gas-phase ion-pair formation e⁻ + ZnMe(SiH3) → ZnMe⁺ + SiH3⁻ + e⁻ by ωB97M-V//ωB97X-D3(BJ) (remark: not checked against measurements) => thermochemical threshold energy at 0 K 8.83 eV
Fe_Ti at the 180° (100) domain wall in tetragonal PbTiO3, with a and b clamped to SrTiO3, charge -1, defect at (0.5, 0.5, 0.5) of the non-polar parent's cell, one defect per 65 Å² of wall by LDA on r2SCAN+rVV10 geometries (remark: not checked against measurements; uncorrected for its images' field, which can attract the wall) => binding energy to the wall (positive if they attract) 0.054 eV, size of its energy difference between the two domains 0.002 eV
zinc-blende gallium phosphide (No. 216), Si at an interstitial site by r2SCAN with HSE06 band edges (remark: a lower state may be missing; the guest may have taken a host atom's site) => transition level above valence band (+2/0) 1.13 eV, transition level below conduction band (+2/0) 1.13 eV, transition level above valence band (0/-1) 1.55 eV, transition level below conduction band (0/-1) 0.71 eV, transition level above valence band (-1/-2) 1.81 eV, transition level below conduction band (-1/-2) 0.45 eV
Ru(CH2CHCHCH2)(CO)3* fragmentation step giving Ru(CH2CHCHCH2)(CO)2* + CO* on an Ru(0001) slab by harmonic transition-state theory on rev-vdW-DF2 (remark: this method missed its lab check on barriers) => log10 of the forward rate constant in s⁻¹ (200 °C) 6.7, log10 of the forward rate constant in s⁻¹ (300 °C) 8.0, log10 of the forward rate constant in s⁻¹ (400 °C) 8.9, log10 of the backward rate constant in s⁻¹ (300 °C, per site at unit coverages) 8.2, log10 of the reaction probability per collision from the gas (300 °C) 0.0
aqueous-phase [Pt(NH3)(H2O)3]2+, square planar, singlet by ωB97M-V/SMD//B3LYP-D4 with no outer waters => intrinsic atomic orbital charge on Pt 0.92 e, intrinsic atomic orbital charge on the ammonia ligand 0.37 e, mean intrinsic atomic orbital charge per water ligand 0.24 e, intrinsic atomic orbital charge on the most positive H 0.459 e
H⁻ formation from gaseous TeH(NCO) by electron-induced ion-pair dissociation, leaving Te(NCO)⁺ by CCSD(T)//ωB97X-D3(BJ) (remark: not checked against measurements) => thermochemical threshold energy at 0 K 10.60 eV
monoclinic hafnium oxide (No. 14), O-site F, threefold O site, charge -1 by GGA-PBEsol => distance from F to Hf (the nearest Hf) 2.15 Å, distance from F to Hf (the 2nd nearest Hf) 2.17 Å, distance from F to Hf (the 3rd nearest Hf) 2.27 Å, distance from F to O (the nearest O) 2.47 Å, distance from F to O (the 2nd nearest O) 2.53 Å
amorphous mixed oxide of indium, gallium and zinc in the atomic proportions 1:2:1, O atom (neighbours Ga at 1.83 Å (which has 4 O), Ga at 1.91 Å (4 O), Zn at 2.02 Å (4 O); 2.09 Å from the defect) at an O vacancy holding one H (charge +1; as H on metal; the missing O was bonded to 1 In, 2 Ga and 1 Zn; nearest metals Ga at 1.8 Å, Ga at 2.1 Å, In at 2.2 Å, Zn at 2.4 Å and Zn at 3.6 Å) by HSE06 ΔSCF on r2SCAN geometries (remark: not checked against measurements; a learned potential made the glass; without the cell's charged background, about 0.2 eV higher per unit of positive charge) => core-level O 1s binding-energy shift (relative to its element's mean in the defect-free film) -0.03 eV
clean (111) surface of platinum, acetylacetone (enol) adsorbed, 1.07 nm² cell by r2SCAN+rVV10 (remark: its electronic state is in doubt) => change in the cell's dipole moment on adsorption (positive if its positive end points outward) 0.56 e Å, change in work function on adsorption -0.95 eV, zero-point correction to the adsorption energy -0.01 eV, harmonic entropy of adsorption (250 °C, 1 bar) -216 J/(mol K)
bare Al(111), Si atom (in C2H6Si; bonded to 2 C, and to 2 Al of the surface) of the adsorbed product of the step SiMe3* → SiMe2* + Me* (earlier: SiMe3(NMe2) dissociates at its bond to NMe2), coverage 0.91 per nm² by r2SCAN on r2SCAN+rVV10 geometries (remark: the product may have lower forms) => Bader charge of Si (ground state) 0.27 e, Bader charge of Si (with the core hole, counting its charge) -0.20 e, adsorbate's gain of Bader electrons with the core hole (which overstates the charge transfer) 0.81
TiN (100), bare, reaction MoF6 → MoF5* + F* at a full inhibitor layer of aniline (bound by aniline → C6H6N* + ½ H2; 4.5 per nm²), 1.78 nm² cell, gas at 10 Pa by transition-state theory on rev-vdW-DF2//r2SCAN+rVV10 (remark: not checked against measurements; from a constrained structure, not a true saddle; the rate leaves out the wait in a deeper state, so may be far too fast; the top may be a constrained point on the way into the layer; with estimated vibrations) => log10 of the reverse rate constant in s⁻¹ (400 °C) -2.4, log10 of the reaction probability per collision (400 °C) -10.8
wurtzite ZnO (P63mc), Cu on Zn's site next to a vacancy of Zn, charge 0, spin 3/2, about C1 symmetry, nucleus: O with 3 Zn at 2.00 to 2.01 Å, 3.89 Å from the atom with the most spin by HSE (remark: sensitive to the k-mesh) => net p spin on the atom (in its PAW sphere) 0.682 electrons
NH* on Si/Ti-terminated Ti5Si3(0001) by rev-vdW-DF2 (remark: this method missed its lab check; the program warned about an electronic state) => formation energy (against NH3(g) and H2(g)) -2.04 eV
α-cristobalite SiO2(101) surface with 4.9 NH2/nm², band of the rock of CH3 bonded to Si (the 2nd highest in wavenumber of 3 such; 2 modes per cell) at the reacting site after the step N-H* + SiMe3(NMe2) → N-SiMe3* + HNMe2, 1.6 nm² cell by GGA-PBEsol (remark: not checked against measurements; one of several forms of this termination; the product may have lower forms; rough, from few k-points) => infrared intensity (per cell, summed over both in-plane directions) 140 km/mol
amorphous Si3N4 with surface densities of 4.3 NH2 and 4.3 NH per nm², reaction Mo(CO)6 → Mo(CO)5* + CO at a full inhibitor layer of acetic acid (bound by AcOH + NH2* → C2H3O2* + NH3; 4.3 per nm²), less one molecule per cell,, 1.16 nm² cell, gas at 10 Pa by transition-state theory on ωB97M-V//r2SCAN+rVV10 (remark: not checked against measurements; its edge-sharing tetrahedra may be unusually reactive; one patch of a glass that a learned potential made; the slab has a lower form; with estimated vibrations) => log10 of the net rate per site in s⁻¹, ignoring competing reactions (150 °C) -6.7, log10 of the net rate per site in s⁻¹, ignoring competing reactions (250 °C) -5.6, log10 of the net rate per site in s⁻¹, ignoring competing reactions (350 °C) -4.7
single W adatom on 4H-SiC(0001), with one H on each top Si atom, including any reaction with the surface by HSE06+D3(BJ)//r2SCAN+rVV10 (remark: the same calculation in r2SCAN+rVV10 missed its lab check; it reacts with the surface, and a lower structure may well be missing; the program warned about an electronic state) => binding energy against the free atom (positive if bound) 2.99 eV
isolated slab with 8 metal-atom layers built from bulk ferroelectric Pca21 Hf0.5Zr0.5O2 in the (011) orientation, polar axis c, Hf and Zr in alternate planes, with 4 H2O taken up on each face per 37 Å² cell by r2SCAN+rVV10 (remark: not checked against measurements) => energy of the crystal that it was cut from relative to the bulk monoclinic (P21/c) phase 38.7 meV per cation
bare WC(0001), ending in W, (dimethylamino)trimethylsilane adsorbed, 0.88 nm² cell by rev-vdW-DF2//r2SCAN+rVV10 (remark: not checked against measurements; a lower, reacted state exists) => molecular adsorption energy (negative if bound) -1.14 eV
oxidation of the Ge–Ge bond in the germanium cluster model Ge(GeH3)2F–GeH3 by peracetic acid in aqueous solution, 3 further explicit waters, etchant at 1 mol/L, one-step oxidation by ωB97M-V/SMD//B3LYP-D4 (remark: this method missed its lab check; probably too high, as this functional overestimates saddles with a long O-O bond; ωB97M-V's barriers for Ge and SiGe are far above those from measured etch rates) => Gibbs energy barrier at 25 °C (largest rise from the reactants or any minimum reached first) 128.0 kJ/mol, log10 of the Eyring rate per bond in s⁻¹ (25 °C, 1 mol/L of etchant) -9.6, log10 of the second-order Eyring rate constant per bond in L mol⁻¹ s⁻¹ (25 °C, dilute limit) -9.6
tetragonal intermetallic CoGa3 (No. 136), r2SCAN structure by r2SCAN + Boltzmann transport with a constant relaxation time (remark: this method missed its lab check on Hall coefficients for a constant mean free path; the mean Hall coefficient's sign depends on the scattering that is assumed) => ordinary weak-field Hall coefficient at 295 K (negative if electron-like) (field along a) 0.811 ×10⁻¹⁰ m³/C, ordinary weak-field Hall coefficient at 295 K (negative if electron-like) (field along c) -12.4 ×10⁻¹⁰ m³/C, ordinary weak-field Hall coefficient at 295 K (negative if electron-like) (averaged over directions) -3.60 ×10⁻¹⁰ m³/C
gas-phase reaction Sn(tBu)(NMe2)3 + NH3 → Sn(NH2)(NMe2)3 + isobutane by r2SCAN-D4//PBE0-D3(BJ) (remark: not checked against measurements) => reaction enthalpy at 298 K -29.6 kJ/mol
amorphous mixed oxide of indium, gallium and zinc in the atomic proportions 1:1:2, O atom (bonded to 1 In, 1 Ga and 1 Zn; 3.12 Å from the defect) at interstitial H (charge +1; as a hydroxyl; nearest metals Zn at 2.3 Å, Ga at 2.4 Å, Ga at 2.7 Å, Zn at 2.9 Å and Zn at 3.1 Å) by LAK on r2SCAN geometries (remark: such values missed their lab check; a learned potential made the glass; includes a lasting rearrangement of the glass) => quadrupole coupling C_Q of ¹⁷O 3.84 MHz
Ge(100)-(2×1):H with one H bonded to each Ge of every dimer, band of the rock of CH3 bonded to Si (mixed with the antisymmetric Si-C stretch of CH3 bonded to Si; the 3rd highest in wavenumber of 3 such; 3 modes per cell) at the reacting site after the step Ge-H* + SiMe3(NMe2) → Ge-SiMe3* + HNMe2, 1.3 nm² cell by r2SCAN+rVV10 (remark: the product may have lower forms) => share of the named motion in the band 67 %
β-gallium oxide, diffusion of interstitial Cl, path: the lowest for long-range travel along one line, charge +1 by GGA-PBEsol (remark: a rival form or path lies close; not checked against measurements) => lowest principal value of the saddle's elastic dipole less the ground state's orientation average (positive if it expands the crystal) -7.5 eV, middle principal value of the saddle's elastic dipole less the ground state's orientation average (positive if it expands the crystal) -5.7 eV, highest principal value of the saddle's elastic dipole less the ground state's orientation average (positive if it expands the crystal) 2.6 eV